DFT results

ordered Ge1.25Si0.75C [Pm, No. 6] was studied in DFT-PBE, where its mean density of states in a window of roughly ±0.4 eV centred on E_F equals 0.068 states/eV per atom.

Within DFT-r2SCAN, nitrogen at the oxygen position (next to 2 Nb) in barium zirconium niobium oxide Ba2ZrNbO6 [P4/mmm, No. 123] (on 1 of 24 sublattice sites) is found to have a mean density of states in a window of roughly ±0.4 eV centred on E_F of 0.176 states/eV per atom.